First-principles data

interstitial O at the asymmetric 22° grain boundary (10 -9 -1 7)/(5 -11 6 7) in hcp Ru, site ranked 40 of 136 from the most stable by a learned potential, 0.84 solute atoms per nm²
functional: r²SCAN
min. O-Ru interatomic distance, d_min: 2.00 Å
O solute Bader net charge: -1.01 e
V_Voronoi(O solute): 10.9 Å^3